Calculated properties

Nb2 S1 [P4/nmm, No. 129] | DFT (PBEsol) | bulk modulus 114 GPa
Ca1 Hf1 O8 Ta2 [C2/c, No. 15] | HSE06 hybrid DFT | calculated minimum direct energy gap 5.98 eV | crystal density 7.91 g/cm^3 | decomposition energy (negative if stable) 11 meV per atom
Al4 Ba6 Mg19 [F-43m, No. 216] | r2SCAN meta-GGA | average volume per atom 29.3 Å3/atom
LaFe8Sc15S32 [R-3m] | HSE06 hybrid DFT | calculated band gap E_g 1.88 eV
Be2 Cu1 Ga1 Hg2 Te6 [P2_1, No. 4] | r²SCAN+rVV10 | total magnetic moment per atom 0.00 Bohr magnetons per atom
HfAs2 (hafnium diarsenide) [P4/nmm, No. 129] | r2SCAN meta-GGA | average volume per atom 18.8 Å3/atom
LuYSc2O6 [R-3], ion: Cu, by: interstitial, directions: 1 | a search for hops corrected in HSE06 (with a learned potential, which alone relaxed some or all structures) | HSE06 migration barrier of interstitial Cu along the lowest-energy path 1.59 eV
O9 Re2 Sm3 [P-1, No. 2] | HSE06 hybrid DFT (remark: 4f levels left out) | calculated minimum direct energy gap 1.27 eV | calculated band gap in the presence of spin-orbit coupling 1.07 eV
Sn2O3 (tin sesquioxide) [R-3, No. 148] | HSE06 hybrid DFT | calculated band gap E_g 3.27 eV
Bi3 Cl1 I1 Na1 O3 S1 [P2_1/m, No. 11] | HSE06 hybrid DFT | calculated minimum direct energy gap 2.14 eV
V2S5 (vanadium pentasulfide) [P-3m1, No. 164] | r²SCAN+rVV10 | formation energy from the elements -0.74 eV atom⁻¹
In26 Li1 P26 W1(111) surface [F-43m, No. 216] | r²SCAN+rVV10 | surface energy σ 0.91 J m⁻²